compound & space group & case & functional & remark & result & experimental value \\
\hline
yttrium dialuminide & P6/mmm, #191 & - & r²SCAN & - & mass per unit volume 3.77 g/cc; E_hull (compound itself excluded from the hull) 38 meV/atom; cohesive energy per atom 4.31 eV per atom; density of states at the Fermi level 0.39 per eV per atom & YAl2 (Fd-3m): density = 3.933 g/cm³ (X-ray density) \\
RbNaSr3Ir8Si8 & I4mm & (001) surface & r2SCAN+rVV10 & - & surface energy per unit area 0.20 J m⁻² & - \\
SrTa19Ru10 & P4/mmm & - & r²SCAN & - & mass per unit volume 14.84 g/cc; E_hull (compound itself excluded from the hull) 56 meV/atom; cohesive energy per atom 7.49 eV per atom; density of states at the Fermi level 0.56 per eV per atom & - \\
GaMg₂NaTe₄ & Pnma, #62 & - & r2SCAN+rVV10 & - & mass per unit volume 4.05 g/cc; E_hull (compound itself excluded from the hull) 45 meV/atom; cohesive energy per atom 3.05 eV per atom & - \\
Nb3AsS6 & P6322 & - & r²SCAN & - & mass per unit volume 4.77 g/cc; cohesive energy per atom 5.03 eV per atom; density of states at the Fermi level 0.054 per eV per atom & - \\
(010) AgCaAsO₄ surface & Cmcm, #63 & - & r²SCAN & - & surface energy per unit area 0.71 J m⁻² & - \\
Bi₂Th₂Li₄Te₃ & R3̄m, #166 & - & r2SCAN+D4 & - & volume 30.2 Å³/atom & - \\
titanium dioxide-II & - & ion: O, by: vacancy, directions: 1 & HSE06 (on a learned potential's structures, which DFT didn't relax again where its forces were small, with any size correction from that potential's own relaxations, and in HSE06's lattice) & here with no correction for the supercell's size & Em(V_O) along the lowest-barrier path (HSE06) 1.17 eV & - \\
W₆Th₂BaSi₆C₃ & P4/mmm, #123 & - & r²SCAN & - & shear modulus of elasticity 98 GPa; Young modulus 250 GPa & - \\
Al₂GaN₃ & Cmc2₁, #36 & - & r²SCAN & - & shear modulus of elasticity 126 GPa; Young modulus 314 GPa & - \\
Al₄Ag₃LaO₁₂ & Im3̄, #204 & - & r²SCAN & - & mass per unit volume 6.35 g/cc; E_hull (compound itself excluded from the hull) 25 meV/atom; cohesive energy per atom 5.24 eV per atom & - \\
hexagonal GaInO₃ & P6₃/mmc, #194 & - & r²SCAN & - & B0 198 GPa & - \\
Pt₄HgTe₃ & R3̄m, #166 & - & r²SCAN & - & mass per unit volume 12.19 g/cc; cohesive energy per atom 3.98 eV per atom; density of states at the Fermi level 0.47 per eV per atom & - \\
AlZnMgLiS₄ & I4̄, #82 & - & r2SCAN, averaged at 300 K, over all directions & - & mean hole effective mass mh* 1.38 m₀ & - \\
BeS₂O₇ & P4̄2₁m, #113 & - & HSE06 & - & calculated smallest direct gap 8.14 eV & - \\
(010) AlGaCu₂Te₄ surface & Pmn2₁, #31 & - & r²SCAN & - & ionization energy 4.68 eV & - \\